{"formula": "InCd3", "sg": "Pm-3m, #221", "xc": "r²SCAN", "net magnetic moment [μB per atom]": 0.00}